Simulation summary

B_Ga at the (110) APB in AsGa (No. 216) (laterally shifted from the ideal geometry, q = 0, referenced to the corresponding bulk site) was studied in HSE06 on r2SCAN geometries (VASP) (remark: not checked against measurements; the reference site may not be converged), where its site energy at 0.9 Å from the fault center with 1 Ga and 3 As neighbors equals -0.250 eV and its E_site at d = 3.0 Å from the fault center (next to 4 As) equals 0.090 eV.
Interstitial hydrogen at a coherent (111) twin boundary in Ge (No. 227) (q = +1, with respect to the lowest-energy site in the bulk) was studied in PBEsol on rescaled r2SCAN geometries (VASP) (remark: not checked against measurements), where its E_site at d = 0.0 Å from the fault center (next to 2 Ge) equals -0.102 eV.
C_Si at the (111) extrinsic stacking fault in Si (No. 227) (defect charge 0, its bulk site taken as zero) was studied in HSE06 on r2SCAN geometries (VASP) (remark: not checked against measurements), where its relative energy of the site with local cubic stacking at a distance of 1.2 Å from the middle of the fault equals 0.018 eV, its site energy ΔE in a hexagonal (ABA) stacking environment, 2.0 Å from the central plane of the planar defect equals 0.040 eV and its relative energy of the site with local cubic stacking at a distance of 5.1 Å from the middle of the fault equals 0.000 eV.
P_Si at the (4,4) quadruple Shockley stacking fault (4SSF) on (0001) in CSi (No. 186) (4H structure, Zhdanov symbol written toward the silicon face, +1 charge state, energy zero at its cubic site in the bulk on the lower-energy side of the polar stacking fault) was studied in r2SCAN (VASP) (remark: not checked against measurements; uncertain by about 0.01 eV from the potential step across the fault), where its relative defect energy ΔE at a hexagonal (h) site 0.9 Å from the fault mid-plane towards the anion-polar face equals 0.172 eV, its segregation energy in a cubic-stacked layer 1.6 Å from the fault centre towards the cation face equals 0.123 eV, its segregation energy E_seg (negative if favorable) in locally cubic stacking, 3.5 Å from the fault center on the anion-face side equals 0.099 eV, its segregation energy in a cubic-stacked layer 4.1 Å from the fault centre towards the cation face equals 0.161 eV and its relative energy of the site with local hexagonal stacking 14.2 Å from the fault midplane on the cation-face side equals 0.298 eV.
Substitutional Ru solute on the Al site at a coherent (111) twin boundary in Al (No. 225) (relative to the bulk site) was studied in r2SCAN (VASP) (remark: not checked against measurements; the reference site may not be converged), where its site energy ΔE in a hexagonal (ABA) stacking environment, 0.0 Å from the central plane of the planar defect equals 0.011 eV, its relative energy of the site with local cubic stacking at a distance of 2.3 Å from the middle of the fault equals 0.199 eV, its relative energy of the site with local cubic stacking at a distance of 4.6 Å from the middle of the fault equals -0.013 eV and its relative energy of the site with local cubic stacking at a distance of 6.9 Å from the middle of the fault equals 0.029 eV.
Si on P's site at the intrinsic stacking fault on (111) in GaP (F-43m) (charge -1, relative to its site in the bulk on the polar fault's lower-energy side) was studied in r2SCAN (VASP) (remark: not checked against measurements; uncertain by about 0.005 eV from the potential step across the fault), where its relative defect energy ΔE at a hexagonal (h) site 0.4 Å from the fault mid-plane towards the anion-polar face equals 0.005 eV, its relative energy of the site with local hexagonal stacking 2.8 Å from the fault midplane on the cation-face side equals 0.001 eV, its segregation energy E_seg (negative if favorable) in locally cubic stacking, 3.6 Å from the fault center on the anion-face side equals 0.004 eV, its segregation energy in a cubic-stacked layer 5.9 Å from the fault centre towards the cation face equals -0.002 eV and its segregation energy E_seg (negative if favorable) in locally cubic stacking, 9.9 Å from the fault center on the anion-face side equals 0.003 eV.
Tl_In at the ISF on the (111) plane in InSb (No. 216) (defect charge 0, its bulk site taken as zero) was studied in HSE06 on r2SCAN geometries (VASP) (remark: not checked against measurements), where its relative energy of the site with local hexagonal stacking 0.5 Å from the fault midplane on the cation-face side equals 0.000 eV and its relative defect energy ΔE at a hexagonal (h) site 3.3 Å from the fault mid-plane towards the anion-polar face equals -0.004 eV.
N_P at the ISF on the (111) plane in InP (No. 216) (defect charge 0, its bulk site taken as zero) was studied in r2SCAN (VASP) (remark: not checked against measurements), where its relative defect energy ΔE at a hexagonal (h) site 0.4 Å from the fault mid-plane towards the anion-polar face equals 0.001 eV, its relative energy of the site with local hexagonal stacking 3.0 Å from the fault midplane on the cation-face side equals -0.006 eV, its segregation energy E_seg (negative if favorable) in locally cubic stacking, 3.9 Å from the fault center on the anion-face side equals 0.007 eV and its segregation energy E_seg (negative if favorable) in locally cubic stacking, 10.7 Å from the fault center on the anion-face side equals 0.001 eV.